Computed values

Q: What does r2SCAN meta-GGA give for a film, in (100) orientation, of Co₃Si (about 8 Å thick, with Ni for the outermost Co)?
A: The magnetic moment is 0.78 μB per atom.

Task: estimate the vdW-DF result for Cu_Mn (site 1 of 2) in YScMn₂CSi₂ (space group Cm) (1 in 8).
Answer: density of states within about 0.4 eV of the Fermi level 0.626 states/eV per atom, spin polarisation near the Fermi level -3.63 %, net spin moment of the cell 6.532 μB and largest spin moment on one atom 1.415 μB

Q: What does r2SCAN+D3(BJ) give for CaMgV₄O₁₀ (space group Amm2)?
A: The electron effective mass is 3.13 electron masses.

Task: estimate the r2SCAN meta-GGA result for the (110) surface of VGeO4 (space group I41md) (6.6 Å film).
Answer: ionization energy 6.17 eV

Task: estimate the HSE06 hybrid DFT result for V_Ge⁰ in BaZn₂GeSi (space group I4mm) (25-atom cell, from the pure elements) (remark: doubtful: it includes the strain energy of another functional's geometry).
Answer: formation energy 1.74 eV

Task: estimate the TM result for the (001) face of PdAu₆In₂ (space group C2/m) (8.0 Å film) (remark: doubtful: it includes the strain energy of another functional's geometry).
Answer: surface energy 1.39 J/m²

Q: What does HSE06 hybrid DFT give for V_Na⁰ in CsNaHgTe₂ (space group C2/m) (30-atom cell)?
A: The calculated widest gap near the Fermi level is 2.002 eV, the calculated gap between filled and empty levels is 0.000 eV, the net spin moment of the cell is 1 μB and the largest spin moment on one atom is 0.151 μB.

Task: estimate the sX-LDA result for the (100) face of RbNaS (space group P4/nmm) (4.7 Å film).
Answer: ionization energy 3.11 eV